Simulation summary

When trigonal TlMgSbBr6 [P-31c] is calculated with PBEsol, the calculated VBM–CBM gap is 2.46 eV.
We ran TPSSh on β-Li3PO4 [Pmn21] (-1% uniaxial strain along [100]) and found that its calculated VBM–CBM gap is 7.35 eV. Experiment gives unstrained Li3PO4 (γ, Pnma) a band gap of 8.0 eV (single crystal).
We ran TASK on AgCd2GaS4 [Pmn21] (-3.6% uniaxial strain along [001], other dimensions held) and found that its calculated VBM–CBM gap is 2.67 eV. Measurements on unstrained AgCd2GaS4 (orthorhombic, Pmn21) find an optical gap of 2.15 eV (300 K).
When monoclinic Y3Ru2Zn4 [C2/m] (+3% biaxial strain in the (001) plane) is calculated with HSE06, the calculated VBM–CBM gap is 0.00 eV.